[RPBE//rev-vdW-DF2] reaction Ru(EtCp)2* → Ru(EtCp)* + (EtCp)* on Al/Ru-terminated RuAl(110) (remark: the saddle is mainly another motion than the bond's breaking; the reactant is unbound in this method, so this means little): activation barrier from the adsorbed reactant = 2.21 eV
[PBEsol ΔSCF on r²SCAN+rVV10 geometries] a-HfO2 functionalized with OH at 6.7 groups/nm², surface O atom (bonded to 3 Hf; 3.8 Å below the adsorbate-free surface's top heavy atom) beside reacted Al(NMe2)3 (turned into C6H19AlN3 (with H from the slab, on Hf and O)), coverage = 0.84/nm2 (remark: its lab check passed, but had no case like this; one small patch, and a learned potential made the glass; other products may be lower): core-level O 1s binding energy (from the vacuum level of the adsorbate-free surface, calibrated to one measured line) = 534.47 eV, core-level O 1s binding-energy shift (relative to the substrate's own line) = -0.04 eV
[r2SCAN] bixbyite In2O3, As replacing O (As_O), spin magnetic moments of 1 and 0 μB in charge states +4 and +3, respectively (remark: it has rearranged away from the named sites; one charge is never the lowest (negative U); the host also self-traps holes; such barriers missed their lab check, and real ones can be far lower): classical capture barrier from the configuration-coordinate curves (hole capture at charge +3) = 0.00 eV, Marcus capture barrier (hole capture at charge +3) = 0.00 eV
[rev-vdW-DF2] the transition state for diffusion of P into the Co/Si-terminated CoSi2(110) surface, 1.2 P atoms/nm², between its most stable site up to 2.15 Å deep and that 2.15 to 4.3 Å deep (remark: the saddle leads to a state with a displaced host atom): largest displacement of a host atom = 0.45 Å, strain energy of the host lattice = 1.49 eV
[transition-state theory on RPBE//r²SCAN+rVV10] bare C-type (bixbyite) Y2O3(111), etch step CH3Cl(g) → CH3 (on 1 O) + Cl (on 3 Y) (CH3Cl breaking its C-Cl bond), A_cell = 1.94 nm² (remark: not checked against measurements; a lower path may exist): log10 of the rate of crossing the barrier in s⁻¹ (from the gas at 1 Torr, per free site, 250 °C) = -9.3, log10 of the rate of crossing the barrier in s⁻¹ (from the gas at 1 Torr, per free site, 600 °C) = -4.4, log10 of the rate constant of crossing the barrier in s⁻¹ (from the adsorbed state, 25 °C) = -11.1, log10 of the rate constant of crossing the barrier in s⁻¹ (from the adsorbed state, 250 °C) = -0.9
[PBEsol + Landauer transport] Ni at the Σ9 (221)[1-10] symmetric tilt grain boundary in bcc Mo, substituting for Mo, 1.12 solute atoms per nm² (remark: the same calculation in r2SCAN missed its lab check on pure metals' clean boundaries; may not be converged): specific resistance added to the clean boundary's = -0.041 fΩ m², specific resistance = 0.805 fΩ m², mean electron reflection probability = 49.9 %, Landauer conductance per area = 0.6201 ×10¹⁵ S/m²
[harmonic transition-state theory on RPBE//rev-vdW-DF2] the reaction CH3C(C)CH2* → CH2C(C)CH2* + H* on Al-terminated D023-ZrAl3(110): log10 of the forward rate constant in s⁻¹ (200 °C) = 1.8, log10 of the forward rate constant in s⁻¹ (300 °C) = 3.8, log10 of the forward rate constant in s⁻¹ (400 °C) = 5.1, log10 of the backward rate constant in s⁻¹ (300 °C, per site at unit coverages) = 3.8
[G0W0@ωB97X-D3(BJ)//ωB97X-D3(BJ)] gaseous GeH2(thf), name: dihydrido(tetrahydrofuran)germanium: binding energy of occupied level 1 (counted from the highest, with levels of like energy grouped) = 7.9 eV, binding energy of occupied level 2 (counted from the highest, with levels of like energy grouped) = 10.3 eV, binding energy of occupied level 3 (counted from the highest, with levels of like energy grouped) = 11.4 eV, binding energy of occupied level 4 (counted from the highest, with levels of like energy grouped) = 12.7 eV, binding energy of occupied level 5 (counted from the highest, with levels of like energy grouped) = 12.9 eV, binding energy of occupied level 6 (counted from the highest, with levels of like energy grouped) = 13.3 eV
[r²SCAN+rVV10] polar Pca2_1 Hf0.5Zr0.5O2(001) slab between the O faces of two IrO2(100) electrodes shorted together, 8 cation planes thick, ordered alloy, rutile IrO2 strained to fit the film, abrupt single-domain model, polarization counted from cubic fluorite, with 1/2 N added for each outermost cation at its top interface, polarized away from the top interface, at the interface that the polarization points away from (remark: not checked against measurements; an electrode reconstructed; the film reconstructed here): distance from the film's outermost cations to the electrode's first plane = 2.11 Å, buckling of the electrode's first plane = 0.77 Å, Bader charge of the nearer half of the electrode = -0.35 e/nm², mean Bader charge of the film's outermost N = -0.16 e, mean Bader charge of the film's outermost O = -1.00 e, greatest height of the film's N beyond its outermost cations = 2.25 Å
[HSE06] diamond-cubic Ge (Fd-3m), Bi on Ge's site next to P on Ge's site, at the measured lattice, charge +1, spin 1/2, about Cs symmetry, nucleus: Ge with 4 Ge at 2.44 to 2.45 Å, 10.46 Å from the atom with the most spin, mean of 2 alike (remark: this charge is never the stable one; the isotropic part lacks core polarization): principal ⁷³Ge hyperfine value (smallest in size) = -9.47 MHz, principal ⁷³Ge hyperfine value (middle in size) = -9.69 MHz, principal ⁷³Ge hyperfine value (largest in size) = -10.7 MHz
[r²SCAN with HSE06 band edges] ordered Hf0.5Zr0.5O2 (No. 4), Re replacing Hf (Re_Hf), atomically ordered alloy (remark: spin-orbit coupling matters here, and is left out; less sure for a partly filled d or f shell; the host's gap may be too narrow): transition level above valence band (0/-1) = 4.17 eV, transition level below conduction band (0/-1) = 1.54 eV, transition level above valence band (-1/-3) = 4.60 eV, transition level below conduction band (-1/-3) = 1.10 eV
[HSE06] Si on N's site with added H near the interface of Si3N4 on the polar faces of GaN, d = 3.9 Å into GaN, interface 1: Ga-polar GaN(0001)/Si3N4 (remark: one site in one model; its depth differs with its charge): net spin moment (charge state +4) = 0.00 μB
[HSE06] monoclinic ZrO2 (No. 14), Nb–Mg complex (Nb_Zr–Mg_Zr), most stable geometry for each charge state (remark: the pair may not be bound; the supercell may bias an open shell's anisotropy; not checked against measurements): change in formation energy at a hydrostatic volume change of -1.5% (charge -3, Fermi level at the valence band top) = 75 meV, change in formation energy at a hydrostatic volume change of +1.5% (charge -3, Fermi level at the valence band top) = -24 meV, change in formation energy at -2% biaxial strain in the (001) plane (charge -3, Fermi level at the valence band top) = 328 meV, change in formation energy at +2% biaxial strain in the (001) plane (charge -3, Fermi level at the valence band top) = -229 meV, change in formation energy at -1% strain under uniaxial stress along [100] (charge -3, Fermi level at the valence band top) = 125 meV, change in formation energy at +1% strain under uniaxial stress along [100] (charge -3, Fermi level at the valence band top) = -120 meV
[DD-r²SCAN] antiferrodistortive SrTiO3, Pd replacing Ti (Pd_Ti), spin magnetic moments of 0 and 1 μB in charge states 0 and -1, respectively (remark: depends on the cell's size; may include a distortion of the host itself; such values missed their lab check): emission width at 0 K (hole capture at charge -1) = 0.57 eV
[HSE06 on r²SCAN geometries] Ga2O3 with an amorphous structure, Ga atom (bonded to 4 O; 3.80 Å from the defect) at interstitial H (charge -1; as a hydroxyl; nearest metals Ga at 2.5 Å, Ga at 2.5 Å, Ga at 2.7 Å, Ga at 3.2 Å and Ga at 3.2 Å) (remark: such values missed their lab check; a learned potential made the glass; metals trap two of the electrons): quadrupole coupling C_Q of ⁷¹Ga = 16.9 MHz
[r²SCAN on r²SCAN+rVV10 geometries] bare GaAs(110), W atom (bonded to 6 F, and to As of the surface) of intact adsorbed WF6, coverage 0.74 per nm²: Bader charge of W (ground state) = 3.17 e
[optB88-vdW on rev-vdW-DF2 geometries] (111) face of bare gold, ordered monolayer of the carboxylic acid C12H24O3 (R-COOH → RCOO* + ½ H2, R = 11-hydroxyundecyl), Γ = 4.58 molecules nm⁻², 1/cell (remark: not checked against measurements; noisy by about 0.05 eV; without the herringbone reconstruction): work function of the uncoated surface = 5.46 eV
[rev-vdW-DF2] gaseous Ga2(C12H26N2O2)2(Me)2 (C12H26N2O2 has SMILES CN(C)CCN(CC(C)(C)[O-])CC(C)(C)[O-]), from the crystal with space group P21/c, 2 formula units per primitive cell, hypothetical packing copied from the Al analogue: dipole moment = 0.92 D, mean Ga-O bond length = 1.953 Å, mean Ga-C bond length = 1.973 Å, mean Ga-N bond length = 2.372 Å
[r2SCAN] added Ag atom in a-InGaZnO4, averaged over the lowest-energy site in each cell (remark: not checked against measurements; a learned potential made the glass): transition level above valence band (+2/+1) = 0.29 eV
[r²SCAN on HSE06 geometries] InGaZnO4 (No. 10), F–W complex (F_i–W_In), Ga and Zn ordered in rows, charge +1, spin 1/2, on the In site with 6 O at a mean 2.19 Å, about Cs symmetry, nucleus: O with 1 Zn at 2.05 Å, 1 W at 2.08 Å and 2 In at 2.13 to 2.19 Å, 2.08 Å from the atom with the most spin, mean of 2 alike (remark: sensitive to the k-mesh; in a test radical the isotropic part was over 25% off the all-electron value): isotropic ¹⁷O hyperfine coupling a = -7.43 MHz, axial ¹⁷O hyperfine coupling b (A∥ = a + 2b) = -3.57 MHz
[PBEsol] Co (Fm-3m), solute Ag on the (111) surface, unreconstructed, with the B step (close-packed, with a triangular microfacet), on the vicinal (332) surface with terraces 11.3 Å wide, one Ag per 7.3 Å of step, with Ag in place of a top-layer Co atom at the step's foot: height above the unrelaxed step edge = -1.80 Å, offset from the unrelaxed step edge towards the lower terrace = 0.83 Å, shortest Ag-Co distance = 2.49 Å
[PBEsol on HSE06 geometries] C (Fd-3m), B on C's site next to Be on C's site, charge 0, spin 1/2, about Cs symmetry, nucleus: C with 4 C at 1.53 to 1.56 Å, 2.43 Å from the atom with the most spin (remark: probably depends on the cell's size): isotropic ¹³C hyperfine coupling a = 7.72 MHz, axial ¹³C hyperfine coupling b (A∥ = a + 2b) = 3.54 MHz, net spin on the atom (in its Voronoi cell) = 0.025 electrons
[DD-PBE0 on HSE06 geometries] AlN, Zn replacing Al (Zn_Al), charge +1, spin 1, about Cs symmetry, nucleus: Al with 4 N at 1.88 to 1.89 Å, 3.74 Å from the atom with the most spin, mean of 2 alike: quadrupole coupling eQVzz/h of ²⁷Al = -2.00 MHz, net spin on the atom (in its Voronoi cell) = 0.003 electrons
[r²SCAN-D4/SMD//B3LYP-D4] SiF3-OSiH3 + H2O Si-O bond-cleavage step in water with CH3COOH help, on a cluster model of SiO2, 3 extra explicit H2O, [etchant] = 1 M, associative alternative to the lowest pathway found (remark: this method missed its lab check; rough, as a constrained structure stands in for a saddle): Gibbs energy barrier at 25 °C (largest rise from the reactants or any minimum reached first) = 27.4 kJ/mol
[DD-r²SCAN] MgO, vanadium replacing Mg, most stable geometry for each charge state (remark: not checked against measurements): transition level above valence band (+2/+1) = 2.39 eV, pressure coefficient of the transition level's height above the valence band (+2/+1) = -6 meV/GPa, pressure coefficient of the transition level's depth below the conduction band (+2/+1) = 71 meV/GPa
[ωB97X-D3(BJ)] the gas-phase oxidative addition RhCl3 + HBr → RhHBrCl3 (remark: a ground state's spin is unsure): activation entropy at 298 K and 1 bar (from separated reactants, triplet path) = -127.6 J/(mol K), zero-point contribution to the activation enthalpy (from separated reactants, triplet path) = 1.5 kJ/mol
[HSE06] interstitial O near the interface of amorphous HfO2 on amorphous In3GaZn2O8, 1.0 Å into the amorphous HfO2 from interface 1, bonded to 2 Hf + 1 O + 1 Zn at charge +2, bonded to 1 Hf + 1 In + 1 Zn at charge -2 (remark: one site in one model; this method missed its lab check): transition level above valence band of amorphous In3GaZn2O8 (+1/0) = 1.11 eV, transition level below conduction band of amorphous In3GaZn2O8 (+1/0) = 1.16 eV, transition level above valence band of amorphous HfO2 (+1/0) = 1.53 eV, transition level below conduction band of amorphous HfO2 (+1/0) = 4.02 eV, transition level above valence band of amorphous In3GaZn2O8 (0/-2) = 1.60 eV, transition level below conduction band of amorphous In3GaZn2O8 (0/-2) = 0.67 eV
[rev-vdW-DF2] N2H4(ads) → NH2NH(ads) + H(ads) on MeCp-covered Rh(111) (1.9 MeCp/nm²), slab cell with a surface area of 1.57 nm² (remark: this method missed its lab check on clean surfaces' barriers): activation barrier from the adsorbed reactant = 0.71 eV, reverse activation barrier from the separately adsorbed products = 1.12 eV
[HSE06 (partly with r²SCAN force constants) + T-matrix and Boltzmann transport] AlAs, Ta replacing Al (Ta_Al), q = +2, defect density 1×10²⁰ cm⁻³, without phonon-carrier scattering (remark: the same calculation in r2SCAN missed its lab check on dopants that give free carriers; the defect's scattering is probably a little low; from a small supercell, whose images affect the defect strongly): mean phonon-defect scattering rate (0.5 THz) = 0.11 ns⁻¹, mean phonon-defect scattering rate (1 THz) = 2.5 ns⁻¹, mean phonon-defect scattering rate (1.5 THz) = 34 ns⁻¹, mean phonon-defect scattering rate (2 THz) = 210 ns⁻¹, mean phonon-defect scattering rate (3 THz) = 89 ns⁻¹, mean phonon-defect scattering rate (4 THz) = 84 ns⁻¹
[rev-vdW-DF2] clean (111) surface of iridium, band of the skeletal bend at B bonded to two F and Ir (mixed with the Ir-F stretch of F bonded to Ir; the lower in wavenumber of 2 such; one mode per cell) at the reacting site before the step F* + BF2* → BF3 (earlier: BF3 dissociates at its bond to F), 1.0 nm² per periodic cell (remark: not checked against measurements): infrared intensity (per cell, field normal to the surface) = 2.0 km/mol
[PBEsol at r²SCAN's lattice] 4H-SiC (No. 186), S–B complex (S_C–B_C), 4H polytype, charge 0, C1 but nearly Cs symmetry, atom: the defect's B, with 4 Si as neighbours: single-atom (Einstein) wavenumber (stiffest axis, with all other atoms held) = 845 cm-1
[HSE06 on r²SCAN geometries] amorphous In-Ga-Zn oxide (In:Ga:Zn = 1:1:2), O atom (bonded to 2 In, 1 Ga and 1 Zn; 3.38 Å from the defect) at an O vacancy (charge +2; the missing O was bonded to 2 In and 2 Zn; nearest metals Zn at 1.8 Å, In at 2.3 Å, In at 2.3 Å, Zn at 2.8 Å and Ga at 3.3 Å) (remark: such values missed their lab check; a learned potential made the glass): quadrupole coupling C_Q of ¹⁷O = -2.32 MHz